Task: estimate the LDA result for MnCr₂Te₄ (P1̄, #2).
Answer: magnetic moment per atom 0.00 μB/atom

Task: estimate the B3PW91 result for Bi₂CrAlO₆ (R3, #146).
Answer: magnetic moment per atom 0.30 μB/atom

Task: estimate the HSE06 result for Sm₆Zn₂CuAl₃ (Cmmm, #65).
Answer: magnetic moment per atom 2.84 μB/atom

Task: estimate the HLE17 result for Pb2CoZnO2Se2 (P3m1) (remark: not the ground state).
Answer: magnetic moment per atom 0.37 μB/atom

Q: What does r2SCAN give for Fe₃MgSn₂ (P6/mmm, #191)?
A: The magnetic moment per atom is 1.13 μB/atom.

Task: estimate the HSEsol result for ErPtBi (F-43m) (+1% biaxial strain in the (001) plane).
Answer: magnetic moment per atom 1.00 μB/atom

Q: What does r2SCAN give for CrAlS3 (Cmc21)?
A: The magnetic moment per atom is 0.60 μB/atom.

Q: What does Hartree-Fock give for La₂Mn₂O₃Te₂ (I4/mmm, #139)?
A: The magnetic moment per atom is 0.00 μB/atom.

Q: What does LDA give for Fe₅Pt (Cmmm, #65)?
A: The magnetic moment per atom is 2.17 μB/atom.

Task: estimate the PBEsol+SOC result for CaNi₄O₈ (R3̄m, #166) (-0.5% uniaxial strain along [0001]).
Answer: magnetic moment per atom 0.14 μB/atom

Task: estimate the EV93 result for Ba2Cu2CoO2S2 (I4/mmm) (at 9 GPa).
Answer: magnetic moment per atom 0.20 μB/atom

Q: What does SCAN give for W₂IrCo (I4/mmm, #139) (on the lattice of W2IrRh)?
A: The magnetic moment per atom is 0.09 μB/atom.